Crystal	Space group	System	Theory	Remark	Initial-state In 3d binding-energy shift from the perfect crystal (one atom 3.0 Å from the defect's centre, the 3rd highest in value of 3 sorts there) [eV]	Initial-state In 3d binding-energy shift from the perfect crystal (one atom 3.0 Å from the defect's centre, the 2nd highest in value of 3 sorts there) [eV]	Initial-state In 3d binding-energy shift from the perfect crystal (one atom 3.0 Å from the defect's centre, the highest in value of 3 sorts there) [eV]	Initial-state In 3d binding-energy shift from the perfect crystal (one atom 3.1 Å from the defect's centre) [eV]	Initial-state In 3d binding-energy shift from the perfect crystal (one atom 4.1 Å from the defect's centre) [eV]	Initial-state In 3d binding-energy shift from the perfect crystal (one atom 4.3 Å from the defect's centre) [eV]
bixbyite In2O3	#206	Si_{In}–Si_{In}, charge +2, on the In site with 6 O at 2.13 to 2.23 Å	r²SCAN	such values missed their lab check, which had only other elements	0.64	0.90	0.96	1.00	0.92	0.96